Computed values

Th4Rh4PbSn (P4/m); r²SCAN; calculated density 11.97 g/cm³; ΔE vs. competing phases 3 meV per atom; E_coh 6.07 eV/atom; Fermi-level density of states 0.61 per eV per atom
CuZnBr3 (C222); r²SCAN+rVV10; magnetic moment per atom 0.00 μ_B/atom
PdBi (Cmcm), (110) face; r²SCAN; E_surf 0.62 J m-2
Th2Ni5Ru3P (Amm2); GGA-PBE; volume per atom 15.6 Å^3/atom
ZrP2S6 (P4_2/m); G0W0@r²SCAN; calculated Eg (G0W0) 2.85 eV
AgZn2InTe4 (I-42m); r²SCAN; magnetic moment per atom 0.00 μ_B/atom
GaP:Be (30% GaAs, [Be] = 10^16.6 cm⁻³, growth temperature 750 °C, anion share 0.4); HSE (33% exact exchange) defect energies in mass action (remark: an upper limit); log10 of the compensating charge density in cm⁻³ 12
L12 LaPd3; r²SCAN; calculated density 10.26 g/cm³; ΔE vs. competing phases -59 meV per atom; E_coh 4.88 eV/atom; Fermi-level density of states 0.23 per eV per atom
MoSe2 with 10^19.3 niobium dopant atoms per cubic centimetre, synthesized at 1100 °C with the anion share set to 0.75; r²SCAN; log₁₀ of the free-hole density nh in cm⁻³ 18.85; thermodynamic supersaturation -0.953 eV
SrLuCuSe3 (Cmcm); HSE; calculated band gap 1.91 eV
LiBaPd (P4/nmm), (001) surface; r²SCAN; E_surf 0.32 J m-2
Sn2TeO7 (P-1); r²SCAN+rVV10; E_form -1.53 eV/atom
CsPd3Bi2 (R-3m), (0001) face; r²SCAN+rVV10; work function Φ 1.73 eV
Li2Nb8Rh7Pt2 (I4/mmm); r²SCAN+rVV10; volume per atom 15.3 Å^3/atom
La2RuPdGe2 (Pmmn), ISPIN = 1; r²SCAN+rVV10; calculated band gap 0.00 eV
WS2: monolayer WS2 with 3 S removed, structure 6efcfe; PBEsol; E − E_start -0.12 eV
nitrosyl fluoride (NOF) (R-3m); r²SCAN+D4; E_form -0.35 eV/atom
RbAu5 (P6/mmm); r²SCAN; calculated band gap 0.00 eV
BaBe2O3 (Fddd); r²SCAN+rVV10; magnetic moment per atom 0.00 μ_B/atom
ThOBr2 (R3m); r²SCAN+rVV10; E_exf 13.7 meV/Å²
rubidium germanium bromide (RbGeBr3) (R3c); r²SCAN+rVV10; calculated density 3.94 g/cm³; ΔE vs. competing phases 17 meV per atom; E_coh 3.04 eV/atom
SiC: 4H-SiC with 2 C, 1 F and 1 N added, in charge state +1, structure e8382b; PBEsol; E − E_start -0.87 eV
cerussite (PbCO3) (Pnma); r²SCAN; optical dielectric constant calculated with r2SCAN 3.84
BaPTe3 (P2_1/c); r²SCAN+rVV10; calculated density 5.23 g/cm³; ΔE vs. competing phases 16 meV per atom; E_coh 3.52 eV/atom